Q: What does r2SCAN+rVV10 give for non-crystalline zinc indium silicon oxide (Zn0.52In0.29Si0.19O1.335) (remark: a learned potential made the glass)?
A: The volumetric mass density is 5.371 g/cc, the elastic modulus (E) is 91.1 GPa, the average cation coordination number is 4.55, the mean bond length is 1.987 angstrom and the ΔEf is -1.96 eV/atom.

Task: estimate the r2SCAN result for non-crystalline Hf-Zr-Si-O (cation ratio Hf:Zr:Si = 62:28:10) (remark: a learned potential made the glass).
Answer: εs 17.9

Task: estimate the r2SCAN result for amorphous Ti39Te61 oxide (remark: a learned potential made the glass).
Answer: εs 24.3

Task: estimate the r2SCAN result for amorphous Si53Al25Ti22 oxide (remark: a learned potential made the glass).
Answer: εs 6.97

Q: What does r2SCAN give for non-crystalline ITZO (Sn:Zn:In = 70:25:5) (remark: a learned potential made the glass)?
A: The εs is 15.6.

Q: What does r2SCAN with HSE06's shift give for non-crystalline Si-doped TeO2 (10 cation % Si) (remark: a learned potential made the glass)?
A: The calculated Tauc band gap is 3.59 eV and the real part of the refractive index at 633 nm is 2.151.

Task: estimate the r2SCAN result for non-crystalline indium zinc hafnium tin oxide (In0.55Zn0.29Hf0.08Sn0.08O1.435) (remark: a learned potential made the glass).
Answer: εs 16.4

Q: What does r2SCAN give for non-crystalline tantalum aluminum oxide (Ta0.94Al0.06O2.44) (remark: a learned potential made the glass)?
A: The εs is 17.9.